{"compound": "luzonite-type Ga₃AlAs₄", "system": "Ca(Ga) defect, atomically ordered alloy", "method": "r2SCAN with HSE06 band edges", "remark": "unreliable, as a larger cell changes the relaxation energy greatly; this method missed its lab check on levels", "relaxation energy (electron capture at charge 0) [eV]": 0.23, "mean phonon energy (electron capture at charge 0) [meV]": 19}
{"compound": "C", "space_group": "Fd-3m", "system": "Se on C's site, net spin 1 μB at charge -1 and 0 μB at charge -2, in a metastable form at charge -1", "method": "HSE06", "remark": "such values missed their lab check", "relaxation energy (charge -1, from the geometry of charge -2) [eV]": 0.65, "Huang Rhys factor (charge -1, from the geometry of charge -2)": 12, "effective phonon energy (charge -1, along the -1/-2 configuration coordinate) [meV]": 55, "relaxation energy (charge -2, from the geometry of charge -1) [eV]": 0.69, "Huang Rhys factor (charge -2, from the geometry of charge -1)": 13, "effective phonon energy (charge -2, along the -1/-2 configuration coordinate) [meV]": 53}
{"compound": "diamond cubic Si", "space_group": "Fd3̄m, #227", "system": "N(Si)-Niᵢ associate, N↑ − N↓ equivalent to 1 μB at q = 0 and 0 μB at q = -1", "method": "HISS", "remark": "such values missed their lab check", "relaxation energy (charge 0, from the geometry of charge -1) [eV]": 0.15, "Huang Rhys factor (charge 0, from the geometry of charge -1)": 6.9, "effective phonon energy (charge 0, along the 0/-1 configuration coordinate) [meV]": 22, "relaxation energy (charge -1, from the geometry of charge 0) [eV]": 0.16, "Huang Rhys factor (charge -1, from the geometry of charge 0)": 7.2, "effective phonon energy (charge -1, along the 0/-1 configuration coordinate) [meV]": 22}
{"compound": "monoclinic ZrO₂", "system": "Ir(Zr) defect, N↑ − N↓ equivalent to 0 μB at q = -1 and 1 μB at q = -2", "method": "r2SCAN", "remark": "a lower electronic state was found; one charge is never the lowest (negative U); from an extrapolated curve; such values missed their lab check", "relaxation energy (charge -2, from the geometry of charge -1) [eV]": 1.73}
{"compound": "wurtzite GaN", "space_group": "P63mc", "system": "Cd on Ga's site next to a vacancy of Ga, net spin 0 μB at charge 0 and 1 μB at charge -1, in a metastable form at charge -1", "method": "HISS", "remark": "the same atoms are lower as another defect; a lower electronic state was found; such values missed their lab check", "relaxation energy (charge 0, from the geometry of charge -1) [eV]": 1.12, "Huang Rhys factor (charge 0, from the geometry of charge -1)": 30, "effective phonon energy (charge 0, along the 0/-1 configuration coordinate) [meV]": 34, "relaxation energy (charge -1, from the geometry of charge 0) [eV]": 1.09, "Huang Rhys factor (charge -1, from the geometry of charge 0)": 32, "effective phonon energy (charge -1, along the 0/-1 configuration coordinate) [meV]": 31}
{"compound": "wurtzite ZnO", "space_group": "P6₃mc, #186", "system": "P(O) defect, N↑ − N↓ equivalent to 1 μB at q = +2 and 0 μB at q = +1", "method": "r2SCAN", "remark": "one charge is never the lowest (negative U); the spin is unsure; such values missed their lab check", "relaxation energy (charge +2, from the geometry of charge +1) [eV]": 0.69, "Huang Rhys factor (charge +2, from the geometry of charge +1)": 39, "effective phonon energy (charge +2, along the +2/+1 configuration coordinate) [meV]": 13, "relaxation energy (charge +1, from the geometry of charge +2) [eV]": 0.73, "Huang Rhys factor (charge +1, from the geometry of charge +2)": 40, "effective phonon energy (charge +1, along the +2/+1 configuration coordinate) [meV]": 14}
{"compound": "wurtzite AlN", "space_group": "P6₃mc, #186", "system": "Ag(Al) defect, N↑ − N↓ equivalent to 3 μB at q = +1 and 2 μB at q = 0", "method": "HSE06", "remark": "such values missed their lab check", "relaxation energy (charge +1, from the geometry of charge 0) [eV]": 0.48, "Huang Rhys factor (charge +1, from the geometry of charge 0)": 8.0, "effective phonon energy (charge +1, along the +1/0 configuration coordinate) [meV]": 45, "relaxation energy (charge 0, from the geometry of charge +1) [eV]": 0.50, "Huang Rhys factor (charge 0, from the geometry of charge +1)": 8.0, "effective phonon energy (charge 0, along the +1/0 configuration coordinate) [meV]": 47}
{"compound": "monoclinic Ga₂O₃", "system": "S(O)-Va(Ga) associate, on the 4-fold O-coordinated Ga site (mean Ga–O 1.84 Å) and the 4-fold Ga-coordinated O site (mean O–Ga 2.01 Å), magnetic moment 1 μB in the +2 charge state and 0 μB in the +1 state, metastable configuration for charges +2 and +1", "method": "r2SCAN", "remark": "it has rearranged away from the named sites; one charge is never the lowest (negative U); the same atoms are lower as another defect; such values missed their lab check", "relaxation energy (charge +2, from the geometry of charge +1) [eV]": 0.98, "Huang Rhys factor (charge +2, from the geometry of charge +1)": 26, "effective phonon energy (charge +2, along the +2/+1 configuration coordinate) [meV]": 31, "relaxation energy (charge +1, from the geometry of charge +2) [eV]": 1.22, "Huang Rhys factor (charge +1, from the geometry of charge +2)": 30, "effective phonon energy (charge +1, along the +2/+1 configuration coordinate) [meV]": 35}
{"compound": "α-quartz SiO2", "space_group": "P3221", "system": "Tc on Si's site, net spin 4 μB at charge -1 and 3 μB at charge -2", "method": "HISS", "remark": "such values missed their lab check", "relaxation energy (charge -1, from the geometry of charge -2) [eV]": 1.07, "Huang Rhys factor (charge -1, from the geometry of charge -2)": 34, "effective phonon energy (charge -1, along the -1/-2 configuration coordinate) [meV]": 23, "relaxation energy (charge -2, from the geometry of charge -1) [eV]": 1.11, "Huang Rhys factor (charge -2, from the geometry of charge -1)": 33, "effective phonon energy (charge -2, along the -1/-2 configuration coordinate) [meV]": 26}
{"compound": "monoclinic HfO₂", "system": "Sc(Hf)-Va(O) associate, 3-coordinate O site, mean O–Hf bond length 2.08 Å, spin-only moments 1 μB (charge 0) and 0 μB (charge -1), charge -1 in a higher-lying local minimum", "method": "r2SCAN", "remark": "such values missed their lab check", "relaxation energy (charge 0, from the geometry of charge -1) [eV]": 0.93, "Huang Rhys factor (charge 0, from the geometry of charge -1)": 26, "effective phonon energy (charge 0, along the 0/-1 configuration coordinate) [meV]": 29, "relaxation energy (charge -1, from the geometry of charge 0) [eV]": 0.85, "Huang Rhys factor (charge -1, from the geometry of charge 0)": 24, "effective phonon energy (charge -1, along the 0/-1 configuration coordinate) [meV]": 27}
{"compound": "zinc-blende ZnS", "space_group": "F-43m", "system": "Ag on Zn's site, net spin 2 μB at charge +1 and 1 μB at charge 0", "method": "HISS", "remark": "from an extrapolated curve; such values missed their lab check", "relaxation energy (charge +1, from the geometry of charge 0) [eV]": 0.21, "Huang Rhys factor (charge +1, from the geometry of charge 0)": 10}
{"compound": "InGaZnO₄", "space_group": "P2/m, #10", "system": "Sn(In)-Zn(Ga) associate, with an ordered cation distribution, In sublattice site surrounded by 6 O at 2.19 Å on average, net spin moment 1 μB when the charge is +1 and 0 μB when it is 0", "method": "HISS", "remark": "such values missed their lab check", "relaxation energy (charge +1, from the geometry of charge 0) [eV]": 1.09, "Huang Rhys factor (charge +1, from the geometry of charge 0)": 32, "effective phonon energy (charge +1, along the +1/0 configuration coordinate) [meV]": 29, "relaxation energy (charge 0, from the geometry of charge +1) [eV]": 1.32, "Huang Rhys factor (charge 0, from the geometry of charge +1)": 36, "effective phonon energy (charge 0, along the +1/0 configuration coordinate) [meV]": 33}
{"compound": "α-Al2O3", "space_group": "R-3c", "system": "interstitial N, net spin 1 μB at charge 0 and 0 μB at charge -1, in a metastable form at charge -1", "method": "HISS", "remark": "such values missed their lab check", "relaxation energy (charge 0, from the geometry of charge -1) [eV]": 1.72, "Huang Rhys factor (charge 0, from the geometry of charge -1)": 24, "effective phonon energy (charge 0, along the 0/-1 configuration coordinate) [meV]": 66, "relaxation energy (charge -1, from the geometry of charge 0) [eV]": 1.75, "Huang Rhys factor (charge -1, from the geometry of charge 0)": 24, "effective phonon energy (charge -1, along the 0/-1 configuration coordinate) [meV]": 67}
{"compound": "4H-SiC", "system": "As(Si)-Va(Si) associate, kk configuration on Si sites, total magnetic moment 2 μ_B for q = -1 and 1 μ_B for q = -2", "method": "r2SCAN", "remark": "the spin is unsure; such values missed their lab check", "relaxation energy (charge -1, from the geometry of charge -2) [eV]": 0.29, "Huang Rhys factor (charge -1, from the geometry of charge -2)": 4.0, "effective phonon energy (charge -1, along the -1/-2 configuration coordinate) [meV]": 63, "relaxation energy (charge -2, from the geometry of charge -1) [eV]": 0.28, "Huang Rhys factor (charge -2, from the geometry of charge -1)": 3.6, "effective phonon energy (charge -2, along the -1/-2 configuration coordinate) [meV]": 65}
{"compound": "Ge₄Se₃S", "space_group": "P1̄, #2", "system": "Ti(Ge) defect, at the 2i position of the ordered alloy, a site surrounded by 1 S and 2 Se atoms at 2.53 Å on average", "method": "HSE06", "remark": "unreliable, as a larger cell changes the relaxation energy greatly; this method missed its lab check on levels", "relaxation energy (electron capture at charge +1) [eV]": 0.19, "mean phonon energy (electron capture at charge +1) [meV]": 29}
{"compound": "alpha-Ge", "system": "S(Ge)-Fᵢ associate, N↑ − N↓ equivalent to 1 μB at q = 0 and 0 μB at q = -1", "method": "HISS", "remark": "one charge is never the lowest (negative U); it has rearranged away from the named sites; from an extrapolated curve; such values missed their lab check", "relaxation energy (charge -1, from the geometry of charge 0) [eV]": 0.42}
{"compound": "zinc-blende GaAs", "space_group": "F-43m", "system": "Bi on Ga's site", "method": "DD-RSH-CAM", "remark": "unreliable, as a larger cell changes the relaxation energy greatly", "relaxation energy (hole capture at charge 0) [eV]": 0.27}
{"compound": "tetragonal SrTiO₃", "system": "Mn(Ti) defect, N↑ − N↓ equivalent to 4 μB at q = -1 and 5 μB at q = -2", "method": "DD-r2SCAN", "remark": "depends on the cell's size; may include a distortion of the host itself; such values missed their lab check", "relaxation energy (charge -1, from the geometry of charge -2) [eV]": 1.31, "Huang Rhys factor (charge -1, from the geometry of charge -2)": 34, "effective phonon energy (charge -1, along the -1/-2 configuration coordinate) [meV]": 33, "effective phonon energy (charge -2, along the -1/-2 configuration coordinate) [meV]": 33, "emission width at 0 K (hole capture at charge -2) [eV]": 0.56}
{"compound": "cubic Y₂O₃", "space_group": "Ia3̄, #206", "system": "N(O) defect, N↑ − N↓ equivalent to 1 μB at q = 0 and 0 μB at q = -1", "method": "HISS", "remark": "such values missed their lab check", "relaxation energy (charge 0, from the geometry of charge -1) [eV]": 1.14, "Huang Rhys factor (charge 0, from the geometry of charge -1)": 27, "effective phonon energy (charge 0, along the 0/-1 configuration coordinate) [meV]": 37, "relaxation energy (charge -1, from the geometry of charge 0) [eV]": 1.16, "Huang Rhys factor (charge -1, from the geometry of charge 0)": 26, "effective phonon energy (charge -1, along the 0/-1 configuration coordinate) [meV]": 39}
{"compound": "β-Si3N4", "space_group": "P63/m", "system": "O on N's site next to interstitial H, on the N site with 3 Si neighbours at a mean 1.73 Å, net spin 0 μB at charge +2 and 1 μB at charge +1", "method": "HSE06", "remark": "one charge is never the lowest (negative U); the pair isn't bound at some charges; from an extrapolated curve; such values missed their lab check", "relaxation energy (charge +1, from the geometry of charge +2) [eV]": 1.92, "Huang Rhys factor (charge +1, from the geometry of charge +2)": 44}
{"compound": "zincblende ZnSe", "space_group": "F4̄3m, #216", "system": "Fe(Zn) defect, N↑ − N↓ equivalent to 5 μB at q = +1 and 4 μB at q = 0", "method": "HSE06", "remark": "such values missed their lab check", "relaxation energy (charge +1, from the geometry of charge 0) [eV]": 0.26, "Huang Rhys factor (charge +1, from the geometry of charge 0)": 11, "effective phonon energy (charge +1, along the +1/0 configuration coordinate) [meV]": 22, "relaxation energy (charge 0, from the geometry of charge +1) [eV]": 0.27, "Huang Rhys factor (charge 0, from the geometry of charge +1)": 11, "effective phonon energy (charge 0, along the +1/0 configuration coordinate) [meV]": 23}
{"compound": "c-In₂O₃", "system": "Br(O) defect, N↑ − N↓ equivalent to 0 μB at q = +3 and 1 μB at q = +2", "method": "r2SCAN", "remark": "one charge would lose its carrier to a band; from an extrapolated curve; such values missed their lab check", "relaxation energy (charge +3, from the geometry of charge +2) [eV]": 2.00, "Huang Rhys factor (charge +3, from the geometry of charge +2)": 69}
{"compound": "hafnon (HfSiO₄)", "system": "Ti(Hf) defect, N↑ − N↓ equivalent to 1 μB at q = -1 and 2 μB at q = -2", "method": "HSE06", "remark": "such values missed their lab check", "relaxation energy (charge -1, from the geometry of charge -2) [eV]": 1.16, "Huang Rhys factor (charge -1, from the geometry of charge -2)": 24, "effective phonon energy (charge -1, along the -1/-2 configuration coordinate) [meV]": 42, "relaxation energy (charge -2, from the geometry of charge -1) [eV]": 1.13, "Huang Rhys factor (charge -2, from the geometry of charge -1)": 25, "effective phonon energy (charge -2, along the -1/-2 configuration coordinate) [meV]": 38}
{"compound": "HfZrO₄", "space_group": "Pc, #7", "system": "F(O)-Hᵢ associate, O site, CN = 1 Hf + 2 Zr, ⟨d⟩ = 2.11 Å, M = 0 μB (q = 0) and 1 μB (q = -1)", "method": "HSE06", "remark": "one charge is never the lowest (negative U); from an extrapolated curve; such values missed their lab check", "relaxation energy (charge -1, from the geometry of charge 0) [eV]": 0.87, "Huang Rhys factor (charge -1, from the geometry of charge 0)": 27}
{"compound": "zincblende AlSb", "system": "C(Al) defect", "method": "r2SCAN+rVV10 with HSE06 band edges", "remark": "unreliable, as a larger cell changes the relaxation energy greatly; this method missed its lab check on levels", "relaxation energy (electron capture at charge +1) [eV]": 0.14}
{"compound": "rutile TiO₂", "space_group": "P4₂/mnm, #136", "system": "Ir(Ti) defect, N↑ − N↓ equivalent to 1 μB at q = 0 and 0 μB at q = -1", "method": "HSE06", "remark": "depends on the cell's size; such values missed their lab check", "relaxation energy (charge 0, from the geometry of charge -1) [eV]": 0.67, "Huang Rhys factor (charge 0, from the geometry of charge -1)": 20, "effective phonon energy (charge 0, along the 0/-1 configuration coordinate) [meV]": 24, "relaxation energy (charge -1, from the geometry of charge 0) [eV]": 0.67, "Huang Rhys factor (charge -1, from the geometry of charge 0)": 20, "effective phonon energy (charge -1, along the 0/-1 configuration coordinate) [meV]": 24}